- Bi2F10K2Tl (P4/m): HSE computed band gap 3.23 eV
- C14H8N2Se (P21): r2SCAN+D4 formation energy 0.12 eV per atom
- Cu4O4Zr (P2_1/c): r²SCAN computed band gap 0.91 eV
- O4PdW (Cmcm), spin polarization neglected: r2SCANh volume 13.9 Å³ per atom